Computed values

We ran HISS on substitutional Li on the Ga site in monoclinic Ga2O3 (Ga site, CN = 4 (O), d_avg = 1.84 Å, M = 1 μB (q = -1), 0 μB (q = -2), metastable at q = -2) (remark: such values missed their lab check) and found that its structural relaxation energy of the q = -1 state from the atomic positions of the q = -2 state is 1.47 eV, its mean number of phonons emitted (Huang–Rhys factor) on relaxing in charge state -1 from the charge -2 geometry is 35, its ħω_eff, charge state q = -1, along the -1/-2 configuration coordinate is 38 meV, its structural relaxation energy of the q = -2 state from the atomic positions of the q = -1 state is 1.54 eV, its mean number of phonons emitted (Huang–Rhys factor) on relaxing in charge state -2 from the charge -1 geometry is 33 and its ħω_eff, charge state q = -2, along the -1/-2 configuration coordinate is 42 meV.